Computed values

crystal & space group & case & theory & remark & result \\
\hline
P at the Σ3 (111)[1-10] symmetric tilt grain boundary in bcc Mo & - & interstitial, 1.45 solute atoms per nm² & r²SCAN + Landauer transport & this method missed its lab check on pure metals' clean boundaries; may not be converged & specific resistance added to the clean boundary's 0.041 fΩ m²; specific resistance 0.828 fΩ m²; mean electron reflection probability 50.1 %; Landauer conductance per area 0.6047 ×10¹⁵ S/m² \\
second transition state in the aqueous oxidation of the Si-H bond of Si(SiH3)3-H (a cluster model of silicon) by H2O2 & - & 3 further explicit waters, etchant at 1 mol/L, multistep oxidation; at this point: H-O forms, Si-H breaks and O-O breaks & B3LYP-D4/C-PCM & - & Si-H distance (bond to the leaving group) 1.548 Å; magnitude of the imaginary frequency 540 cm-1 \\
nitrogen substituting for oxygen in amorphous indium gallium zinc oxide (In:Ga:Zn = 2:1:2) & - & host O site (original neighbors: Ga 1.80 Å, Zn 1.96 Å, In 2.10 Å), Fermi level: CBM, references: 1/2 N2, 1/2 O2 & HISS & a learned potential made the glass; not checked against measurements, and a related check on crystals missed; a single hole may be bound too weakly; one site in one model & formation energy (charge 0) 4.76 eV \\
self-trapped hole center in the peroxide configuration (q = +2) in a low-density (5.53 g/cm³) a-InGaZnO4 model & - & on atoms up to a few Å from a valence-band-edge O atom initially bound to Ga at 1.82 Å, Zn at 2.03 Å and In at 2.05 Å & HISS & a learned potential made the glass; not checked against measurements, and a related check on crystals missed; one site in one model & transition level below conduction band (+2/0) 2.08 eV; transition level above valence band (+2/0) 1.42 eV \\
gas-phase ion-pair formation e⁻ + ReO2Me → ReO2⁻ + CH3⁺ + e⁻ & - & - & CCSD(T)//ωB97X-D3(BJ) & not checked against measurements; some of this molecule's thresholds have a large triples correction & thermochemical threshold energy at 0 K 10.73 eV \\
zinc-blende ZnS & F-43m & interstitial O, in the lowest form on its migration path & DFT (PBEsol) & not checked against measurements & relaxation volume (charge -2, Fermi level at the valence band top) 9.6 Å³; relaxation volume (charge -2, Fermi level at the conduction band bottom) -7.9 Å³ \\
2H-tungsten disulfide & P63/mmc & C at the S position, 2H polytype, lattice parameters from experiment, C3v defect in the 0 charge state & HSE06 hybrid DFT & - & mean distance from C to 3 W neighbours (for the defect's C) 2.014 Å \\
substrate-free ZrO2 film 8 cation layers thick, cut parallel to the (-101) plane of the monoclinic P21/c crystal & - & exchange of one O for 2 F on both faces, 3 per face per 35 Å² cell & r²SCAN+rVV10 & the same calculation in HSE06 missed its lab check; the k-mesh can miss a band edge & ionisation energy (from the bulk band edge, mean of both faces) 8.38 eV \\